Crystal & Space group & System & Method & Result \\
\hline
TiHf3S5Se3 & Cm & - & HSEsol & average electron effective mass 0.65 m0 \\
Zr2Ge (101) & I4/mcm & film thickness 8.3 Å & PBEsol & average DOS within approximately ±0.2 eV of the Fermi level 0.887 states/eV per atom \\
Ba2MgGa7 & P-4m2 & - & PBEsol & bulk modulus 51 GPa \\
Ir5Mg2B2Ge & P4/mbm & substitutional phosphorus on the boron site (PB), sublattice concentration 1/8 & r²SCAN & a-axis lattice constant 9.442 Å; lattice parameter c 2.951 Å; average distance from the impurity site to the 6 nearest atoms 2.264 Å; change in average atomic volume 1.815 % \\
Nb3TaAg4O12 & Im-3m & - & PBEsol & E_form -1.88 eV per atom \\
NiCo8Fe2Mn (010) & Cmm2 & film thickness 10.5 Å & HSE12 & WF 3.93 eV \\
Ni2Co5 & C2/m & - & r²SCAN & net magnetization 1.51 μB per atom \\
CsRbInBiI6 & R3 & - & mTASK & directionally averaged hole effective mass (harmonic mean) 0.109 m0 \\